First-principles data

ZnCd₂Hg₃S₃Te₃(010) surface (Cm), 19.5 Å thin film by r2SCAN => mean distance to the nearest neighbour 2.527 Å, distance between the film's outermost nuclei 18.11 Å, shortest distance between two atoms 2.323 Å